Computed values

Calculations on K2WO4 (C2/m) with r2SCAN yield a mean energy of the longitudinal polar phonons of 29 meV.
With r²SCAN+rVV10, we obtain for TaNbO$_5$ (Cm, No. 8) a mean energy of the longitudinal polar phonons of 86 meV.